CsVSe2 [C2/c]
functional: r²SCAN+rVV10
remark: doubtful: it includes the strain energy of another functional's geometry
E_form: -1.18 eV atom⁻¹

Hf2ZrIr9 [P4/mmm]
functional: r²SCAN
E_form: -0.83 eV atom⁻¹

V6CrRu5 [Immm]
functional: LDA
remark: doubtful: it includes the strain energy of another functional's geometry
E_form: -0.23 eV atom⁻¹

MnPtSeS3 [Pm]
functional: rev-vdW-DF2
remark: not the ground state; doubtful: it relaxed to a cell whose proportions differ from the given one's by over 8%
E_form: -0.50 eV atom⁻¹

CoNi3 [R-3m]
functional: r²SCAN
E_form: 0.00 eV atom⁻¹

Mg6RhBi2 [P-62m]
functional: HSE
remark: doubtful: it includes the strain energy of another functional's geometry
E_form: -0.37 eV atom⁻¹

Hf2Ir2CoNiAlGa [I212121]
functional: GGA-PBEsol
E_form: -0.74 eV atom⁻¹

HfTaW2Si2 [Fmm2]
functional: HSE
remark: doubtful: it includes the strain energy of another functional's geometry
E_form: -0.38 eV atom⁻¹

Hf3RuPd2 [P4/mmm]
functional: HSE
remark: doubtful: it includes the strain energy of another functional's geometry
E_form: -0.79 eV atom⁻¹

Ga6PAs2Sb3 [Cm]
functional: GGA-PBEsol
E_form: -0.20 eV atom⁻¹

Pt12AlGa3 [P-42m]
functional: r²SCAN
E_form: -0.54 eV atom⁻¹

Au5Ag4Zn [P4/mmm]
functional: r²SCAN
E_form: -0.11 eV atom⁻¹